{"formula": "Mo5B5Sb", "sg": "Cmmm", "xc": "r²SCAN", "D_calc [g/cc]": 8.02, "formation energy with respect to competing phases [meV/atom]": 64, "cohesive energy [eV atom⁻¹]": 6.02, "density of states at the Fermi level [per eV per atom]": 0.35}
{"formula": "PdHf15O32", "sg": "P1", "case": "(20-1) surface plane", "xc": "r²SCAN", "surface energy per unit area [J/m2]": 1.52}
{"formula": "TiV2Tc2", "sg": "I4/mmm", "case": "(001) surface", "xc": "r²SCAN", "surface energy per unit area [J/m2]": 2.99}
{"formula": "silicon disulfide (SiS2)", "sg": "C2/c", "xc": "r²SCAN", "computed E_gap [eV]": 2.34}